When Y2Sc2Ag7Hg in P1, triclinic is calculated with GAM, the N(E) within ~0.4 eV of E_F is 0.471 states/eV per atom. We ran PBEsol on a Pb-on-Al substitution (Pb_{Al}) (next to 3 Ag, 6 Al and 3 Cu) in Ag2CuAl4 in R3m, rhombohedral (1/16 substitution) and found that its ΔE_sub is 1.21 eV. We ran HSE06 on a (11-20) slab of LaAgSeTe in R-3m, rhombohedral (4.7 Å thick) and found that its valence band maximum below the vacuum level is 5.44 eV. When MoC (P-6m2) is measured, a = 2.903, c = 2.82 Å (B_h). We ran r²SCAN on gamma-MoC in P-6m2 and found that its length of lattice vector a is 2.911 Å and its lattice parameter c is 2.818 Å.